Task: estimate the DFT-LDA result for the (11-20) surface of MnCuGa (space group P63/mmc) (8.2 Å film) (remark: doubtful: it includes the strain energy of another functional's geometry).
Answer: E_surf 1.91 J m⁻²

Q: What does DFT (PBEsol) give for a Cd atom occupying a Ga lattice site in tetragonal MnCoGa2 (space group I4/mmm) (site fraction 1/16)?
A: The energy of substitution is 1.34 eV.

Q: What does r2SCAN meta-GGA give for a neutral native Ag interstitial in monoclinic AgSn2InTe4 (space group P2/m) (supercell of 32 atoms)?
A: The N(E) within ~0.4 eV of EF is 0.346 states/eV per atom.

Q: What does HSE06 hybrid DFT give for a neutral Sb monovacancy (site 3 of 3) in tetragonal Ca2RhNi3Sb4 (space group P-4m2) (supercell of 30 atoms)?
A: The N(E) within ~0.4 eV of EF is 0.422 states/eV per atom.

Task: estimate the PET-OMAD-S (machine-learned potential) result for tetragonal Ir2CuZn (space group P4mm).
Answer: heat of formation -0.05 eV per atom

Task: estimate the r2SCAN meta-GGA result for hexagonal CaY3 (space group P-6m2).
Answer: a-axis length 3.686 Å, lattice parameter c 12.03 Å, theoretical density 3.598 g cm⁻³, mean distance to the closest neighbouring atom 3.567 Å and closest atom–atom distance 3.528 Å

Q: What does DFT (PBEsol) give for a neutral native Ga interstitial in orthorhombic Zr5Ga2Sb (space group Fmmm) (32-atom supercell, elemental reference states)?
A: The ΔEf is 1.18 eV.

Q: What does MACE-MPA-0+D3(BJ) (machine-learned potential) give for SnGe2SiTe8 (space group P-4)?
A: The heat of formation is 0.01 eV per atom.